DFT results

Ti substituting for Ru at the Σ7 (321)[-111] symmetric tilt grain boundary in CsCl-type RuAl, substituting on the most compressed Ru site, one solute atom per 1.00 nm²
functional: DFT-r2SCAN
remark: not checked against measurements
segregation energy relative to a substitutional site in bulk RuAl (negative = favorable segregation): -0.20 eV